Calculated properties

According to DFT-r2SCAN, Pb3Se4 [C2/m, no. 12] has an average distance from the Pb site to its 6 nearest neighbors of 2.987 Å. At the DFT-HSE06 level, PbLa2TiO6 [P21/c] shows an average distance from the Pb site to its 6 nearest neighbors of 2.508 Å.